Computed values

transition-state theory with Eckart tunneling on PW6B95-D3(BJ)//ωB97X-D3(BJ) gives the (MeCp)Rh(chd) + CH3OH gas-phase protolysis to Rh(CH3O)(chd) + MeCpH (MeCpH: 1-methylcyclopentadiene, chd: 1,3-cyclohexadiene) (remark: the same calculation in ωB97M-V missed its lab check on rates) a base-10 logarithm of the limiting high-pressure rate constant k_∞ in cm³ molecule⁻¹ s⁻¹ at 100 °C of -33.7, a base-10 logarithm of the limiting high-pressure rate constant k_∞ in cm³ molecule⁻¹ s⁻¹ at 200 °C of -29.5, a base-10 logarithm of the limiting high-pressure rate constant k_∞ in cm³ molecule⁻¹ s⁻¹ at 300 °C of -26.8 and a base-10 logarithm of the limiting high-pressure rate constant k_∞ in cm³ molecule⁻¹ s⁻¹ at 400 °C of -24.8.
PBEsol on HSE06 geometries predicts that Mo on Al's site in alpha-Al2O3 (R-3c) (charge +1, spin 1, about C1 symmetry, nucleus: Al with 6 O at 1.82 to 2.01 Å, 2.87 Å from the atom with the most spin) has a quadrupole coupling constant C_Q(²⁷Al) of -2.59 MHz and a site spin magnetisation (Voronoi-cell integration) of 0.005 electrons.
r²SCAN predicts that a Zn atom (with a share of the trapped electrons; neighbours O at 2.00, 2.04 and 2.09 Å; nearest metal Ga at 2.37 Å; 5.36 Å from the defect) at an O vacancy holding one H (charge -1; as H on metal; the missing O was bonded to 2 Ga and 2 Zn; nearest metals Zn at 1.8 Å, Zn at 2.2 Å, Ga at 2.7 Å, Ga at 3.1 Å and Ga at 3.4 Å) in amorphous multicomponent oxide with In, Ga and Zn cations in a mole ratio of 1:3:6 (remark: such values missed their lab check; a learned potential made the glass; it may ionize in a larger cell; metals trap two of the electrons, and in HSE06 such forms are almost never as stable as charge +1) has a ⁶⁷Zn quadrupole coupling constant (C_Q) of 30.9 MHz and an electric field gradient asymmetry parameter of 0.51.
r²SCAN gives the complex formed by O replacing P and Be replacing In in zinc-blende InP (in its lowest form at each charge) a relaxation volume in charge state 0 of -31.5 Å3, a formation energy sensitivity to equibiaxial tensile strain in the (001) plane for the defect with charge 0, ∂E_form/∂ε of 122 meV/%, a rate of change of the formation energy with uniaxial-stress tensile strain along [110], q = 0, lowest value over orientations of 20 meV/% and a rate of change of the formation energy with uniaxial-stress tensile strain along [110], q = 0, highest value over orientations of 101 meV/%.
harmonic transition-state theory on rev-vdW-DF2 gives *CCCHCHO + *O → *CCCHCO + *OH on Rh(100) (remark: this method missed its lab check on barriers) a lg(k_f/s⁻¹) at 200 °C, site-normalised, unit coverages of -1.7, a lg(k_f/s⁻¹) at 300 °C, site-normalised, unit coverages of 0.8, a lg(k_f/s⁻¹) at 400 °C, site-normalised, unit coverages of 2.6 and a 300 °C reverse rate constant per site at unit coverages, log10(k/s⁻¹) of -0.1.
RPBE predicts that orthorhombic PtSi (Pnma) (MnP-type structure, axes b < a < c, in shear on (010) along [001], other stresses relaxed) (remark: in r2SCAN the structure is unstable, or nearly so, even before it's strained) has a true shear stress at a shear strain of 17.5% of 8.33 GPa, a true shear stress at a shear strain of 18.4% of 8.20 GPa, a true shear stress at a shear strain of 19.2% of 7.83 GPa and a true shear stress at a shear strain of 21% of 6.85 GPa.
HSE06 ΔSCF gives an O atom (bonded to 2 Si at 1.62 Å with an angle of 125°; 2.6 Å from the defect's centre; 1.3 Å into the amorphous SiO2 from the interface) at interstitial H (charge -1; 3.8 Å into the amorphous SiO2 from the interface) in a stack of amorphous Al2O3 on amorphous SiO2 (remark: atoms' shifts narrowly missed their lab check; one small model of the interface; atoms move off their sites; includes this model's interface dipole) an O 1s BE shift (reference: mean peak position inside the amorphous Al2O3, defect absent) of -0.45 eV.
ωB97M-V/SMD//B3LYP-D4 gives the aqueous reaction H14F2Si10 (SMILES F[Si]1(F)[SiH]2[SiH2][SiH]3[SiH2][SiH]([SiH2]2)[SiH2][SiH]1[SiH2]3) + HOCl → HCl + H14F2OSi10 (SMILES F[Si]1(F)O[SiH]2[SiH2][SiH]3[SiH2][SiH]([SiH2]2)[SiH2][SiH]1[SiH2]3) (undissociated molecules at 1 mol/L in pure water, no explicit solvent) (remark: checked against only a few measurements) a Δ_rG(25 °C) of -434.1 kJ mol⁻¹ and a ΔE_rxn (electronic) of -440.5 kJ mol⁻¹.
LDA on r2SCAN+rVV10 geometries gives a free-standing (001) film of 6 cation layers cut from polar orthorhombic (Pca21) ZrO2 (polar axis c, 1×2 cell, with 2 × (OH⁻ added on the positive face and H⁺ added on the negative face), doped with 2 Y for Zr and 1 O vacancy per 53 Å² cell, dopants in the outermost cation layer at the polarization's negative face) (remark: not checked against measurements; includes a lasting rearrangement of the host) a dopant formation energy with bixbyite Y2O3 as source and monoclinic ZrO2 as sink of -0.404 eV per Y.
rev-vdW-DF2 predicts that 6-atom Fe cluster on the clean buckled-dimer Si(100)-p(2×2) surface (lowest form found, unreacted with the surface) (remark: the same calculation in r2SCAN+rVV10 missed its lab check; an atom lies within the surface; the lowest form lies wholly beneath the top layer; a larger cell may hold a lower, longer shape; a cluster reacted with the surface in this method; its magnetic state differs between methods; the flat form isn't level) has an energy per atom relative to the bulk metal of 0.42 eV and an E_b = (E_slab + n E_atom − E_cluster/slab)/n of 4.62 eV.
transition-state theory with Eckart tunneling on PBE0-D3(BJ)//ωB97X-D3(BJ) predicts that the gas-phase protolysis Hf(CH3O)2Cl2 + CH3OH → Hf(CH3O)3Cl + HCl (remark: the same calculation in ωB97M-V missed its lab check on rates) has a base-10 logarithm of the limiting high-pressure rate constant k_∞ in cm³ molecule⁻¹ s⁻¹ at 100 °C of -16.4, a base-10 logarithm of the limiting high-pressure rate constant k_∞ in cm³ molecule⁻¹ s⁻¹ at 200 °C of -16.0, a base-10 logarithm of the limiting high-pressure rate constant k_∞ in cm³ molecule⁻¹ s⁻¹ at 300 °C of -15.7 and a base-10 logarithm of the limiting high-pressure rate constant k_∞ in cm³ molecule⁻¹ s⁻¹ at 400 °C of -15.5.
r²SCAN gives (0001) cleavage through a layer of substitutional Ga on Ru sites in hexagonal Ru (P6_3/mmc) (3.95 Ga per nm² or 1 per 4 primitive cells of the plane, neutral cell, cut between atomic planes 2.13 Å apart, with Ga on the relaxed surface after cleaving) (remark: r2SCAN probably overstates the clean faces' magnetism) an electron work function (of the face with Ga) of 4.83 eV.
rev-vdW-DF2 predicts that Al(N(CH3)2)I adsorbed on Al/Cu-terminated θ-CuAl2(101) (remark: this method missed its lab check) has an E_form (ref. Al(s), CH4(g), NH3(g), HI(g), H2(g)) of -0.91 eV.
rev-vdW-DF2 predicts that an ordered monolayer of the sulfonic acid C12H26O3S (R-SO3H → RSO3* + H*, R = dodecyl, H* on a surface anion) on bare AlN(10-10) (2.59 molecules per nm², 2 per cell) (remark: this kind of calculation missed its lab check) has a ML thickness (top atom of uncoated substrate to top atom of film, leaving out H) of 10.2 Å.
PBEsol ΔSCF on r2SCAN+rVV10 geometries gives a surface O atom (bonded to 3 Zr, and to Si of the adsorbate; 1.1 Å below the adsorbate-free surface's top heavy atom) beside intact adsorbed SiH2(NEt2)2 on surface-hydroxylated m-ZrO2(-111) (4.5 OH_br/nm²) (coverage 0.75 per nm²) (remark: its lab check passed, but had no case like this; a bond of the surface opens) an O 1s core-level binding energy (CLBE, from the surface's pre-adsorption vacuum level, aligned to one measured peak) of 535.37 eV and an O 1s binding energy shift relative to the substrate peak of 0.54 eV.
rev-vdW-DF2 gives adsorbed NH2 on the Si/Ti-terminated (0001) surface of Ti5Si3 (1.44 nm² cell) (remark: not checked against measurements; the surface itself rearranges) a mean formation energy per adsorbate at 14.6 per nm², against NH3(g) and H2(g) of -0.27 eV.
rev-vdW-DF2 gives CH2CCHC adsorbed on Ir(111) precovered with 3.9 C per nm² (1.03 nm² cell) (remark: this method missed its lab check on clean surfaces; the search may have missed a lower arrangement of the layer) an E_form using CH4 gas and H2 gas as references of 4.41 eV and a coverage-induced change in adsorption energy from the clean surface (positive if weaker) of 0.85 eV.
rev-vdW-DF2 predicts that the reaction AlH2(Me-amd)* → AlH(Me-amd)* + H* on Co(0001) (Me-amd: N,N'-dimethylacetamidinate) (remark: the barrier may be too low, as DFT didn't follow the whole path) has a breaking Al-H bond distance at the TS of 2.10 Å, a ν_imag of the transition state (magnitude, slab frozen) of 323 1/cm, a net adsorbate charge at the transition state from Bader analysis of 0.46 e and a ZPE correction to E_a,fwd of -0.05 eV.
ωB97M-V/SMD//B3LYP-D4 predicts that Ti–O bond cleavage in Ti(OH)3-OTi(OH)3 (a cluster model of TiO2) by F⁻ in aqueous solution (4 further explicit waters, etchant at 1 mol/L, a path on which the metal first binds the new group) (remark: this method missed its lab check; the metal has fewer neighbors than in many solids, so may react far more easily than its film; the metal may hold too few waters; ωB97M-V's barriers on metals are below measured ones; forms with a further bridge, which can be much lower, were left out) has an in vacuo electronic energy contribution to the free energy of activation at 25 °C of 60.7 kJ mol⁻¹, a ΔΔG‡_solv (continuum model, 25 °C) of -20.0 kJ mol⁻¹, a zero-point energy contribution to the Gibbs free energy of activation at 25 °C of -3.4 kJ mol⁻¹, a thermal enthalpy contribution to the Gibbs free energy of activation at 25 °C of -0.8 kJ mol⁻¹ and a −TΔS‡ at 25 °C of 0.8 kJ mol⁻¹.
r²SCAN predicts that a Ga atom (bonded to 5 O at 1.87 to 2.34 Å) in amorphous In-Ga oxide (In:Ga = 1:2) (defect-free, quenched sample 5) (remark: such values missed their lab check; a learned potential made the glass) has a ⁷¹Ga quadrupolar coupling constant C_Q of -13.2 MHz and an electric field gradient asymmetry parameter of 0.76.
r²SCAN predicts that Ti-site In in amorphous Ru50Ti50 (mean over sites) (remark: a learned potential made the glass) has a Bader charge of In of 0.05 e, a Bader region volume of the In atom of 17.0 Å3, a magnetic moment of the indium atom, m(In) of 0 Bohr magnetons and a distance from In to its nearest neighbor of 2.66 Å.
r2SCAN ΔSCF on r2SCAN+rVV10 geometries gives a surface Hf atom (bonded to 6 O, and to C of the adsorbate; 1.1 Å below the adsorbate-free surface's top heavy atom) beside reacted AlMe2(OiPr) (split into C4H10AlO (on Hf and O) and CH3 (on Hf)) on clean m-HfO2(001) (coverage 0.95 per nm²) (remark: its lab check passed, but had no case like this; the surface is metastable, as it has a lower form; its calibration, in a metal, may not carry over; other products may be lower; less sure for a transition metal in a compound) a Hf 4f7/2 core-level binding energy (CLBE, from the surface's pre-adsorption vacuum level, aligned to one measured peak) of 22.00 eV.
optB88-vdW//rev-vdW-DF2 gives Co(CO)3(NO) adsorbed on Al/Co-terminated CoAl(110) precovered with 14.3 Al per nm² (0.91 nm² cell) (remark: the same calculation in rev-vdW-DF2 missed its lab check on clean surfaces; the surface itself rearranges; the layer rearranges into a lower form than its reference; an adsorbed state may be short-lived) an energy of adsorption (negative = exothermic) of -3.00 eV and a coverage-induced change in adsorption energy from the clean surface (positive if weaker) of -0.13 eV.
r2SCAN+rVV10 + harmonic transition-state theory on rescaled r2SCAN geometries and vibrations predicts that Ar diffusing interstitially in cubic W (Im-3m) (under 1 bar of Ar, as if the solution stayed dilute and no compound formed) (remark: not checked against measurements; the small cell strains the interstitial, raising its energy; the small cell strains the saddle, raising its energy) has a log₁₀ of the permeability Φ (atoms m⁻¹ s⁻¹) at 100 °C of -196.7, a log₁₀ of the permeability Φ (atoms m⁻¹ s⁻¹) at 400 °C of -102.4 and a log₁₀ of the permeability Φ (atoms m⁻¹ s⁻¹) at 800 °C of -58.6.